We ran r2SCAN+D3(BJ)-ATM on a neutral Se antisite on the Te site (site 1 of 3) in a sheet of InGa<sub>5</sub>Te<sub>3</sub>Se<sub>3</sub> (36-site supercell) and found that its computed width of the largest electronic gap close to E<sub>F</sub> is 2.008 eV and its computed E<sub>LUMO</sub> − E<sub>HOMO</sub> is 2.008 eV.